With HSE, we obtain for Cd<sub>6</sub>HgSeTe<sub>6</sub> (R3m) a calculated largest energy gap near the Fermi level of 0.876 eV and a calculated energy of the lowest unoccupied state relative to the highest occupied state of 0.876 eV.
With PBEsol+DMFT, we obtain for Pb<sub>Ga</sub> (next to 6 Ga and 6 V) in V<sub>3</sub>MnGa<sub>2</sub>C<sub>2</sub> (P3m1) (doped with 12.5% lead) a largest paramagnetic-state d-shell local moment at long times of 1.141 μ_B and a maximum equal-time d-shell moment of 2.195 μ_B.
With WC, we obtain for the (001) surface of MnFe2 (Fmmm) (17.9 Å film) a total magnetic moment per atom of 1.66 μ_B/atom.
Calculations on a (110)-oriented HgSnBi<sub>2</sub> surface (Fm-3m) (film 13.5 angstroms in thickness) with GGA-PBEsol yield an electron work function of 4.07 eV.
With HSEsol, we obtain for Mn<sub>3</sub>Co<sub>4</sub>Ga (I4/mmm) a calculated band gap of 0.00 eV.
Calculations on a (11-20)-oriented Pd<sub>2</sub>Te<sub>3</sub> surface (R-3) (film 10.6 angstroms in thickness) with GGA-PBEsol yield a DOS within ~0.2 eV of E<sub>F</sub> of 0.475 states/eV per atom.
Calculations on IrPt<sub>3</sub>Ge<sub>4</sub> (Pm) with r²SCAN yield a DOS within ~0.4 eV of E<sub>F</sub> of 0.254 states/eV per atom.
With rev-vdW-DF2, we obtain for a 2D sheet of vanadyl difluoride (Imm2) (3L) a total magnetic moment per atom of 0.25 μ_B/atom.
With optB86b-vdW+SOC, we obtain for the (10-10) surface of UPt3 (P63/mmc) (9.8 Å film) (remark: doubtful) an electron work function of 4.07 eV.
With r²SCAN+SOC, we obtain for Sb<sub>Sn</sub> (site 2 of 2) in Sr<sub>9</sub>Sn<sub>3</sub>O<sub>2</sub> (P-3m1) (1 in every 6 substituted) a substitution energy E<sub>sub</sub> of -0.38 eV.
With r²SCAN+rVV10, we obtain for avogadrite (KBF4) (Pnma) a calculated band gap of 9.31 eV.
Calculations on U<sub>2</sub>Ir<sub>2</sub>Tl (P4/mbm) with PET-OMat-S (machine-learned potential) yield a Hill shear modulus of 40.81 GPa, an E<sub>VRH</sub> of 111.4 GPa, an elastic modulus C<sub>11</sub> of 197.6 GPa, an elastic modulus C<sub>12</sub> of 113.4 GPa, an elastic modulus C<sub>13</sub> of 115.6 GPa and an elastic modulus C<sub>33</sub> of 157.2 GPa.
Calculations on Sn<sub>Sb</sub> in SbTe<sub>5</sub> (P2/m) (1 in every 4 substituted) with MS-B86bl (remark: doubtful: it includes the strain energy of another functional's geometry) yield a substitution energy E<sub>sub</sub> of -0.29 eV.
Calculations on CdSn<sub>5</sub>S<sub>6</sub> (C2/m) with SevenNet-l3i5 (machine-learned potential) yield an enthalpy of formation of -0.43 eV atom⁻¹.
With HSE, we obtain for Cu substituting for Pd in Ca5Pd2Ge (Fmmm) (1 in 8) a substitution energy E<sub>sub</sub> of 1.50 eV.
Calculations on Ni<sub>4</sub>S (P-42<sub>1</sub>c) with MS1 (remark: doubtful: it includes the strain energy of another functional's geometry) yield an enthalpy of formation of -0.01 eV atom⁻¹.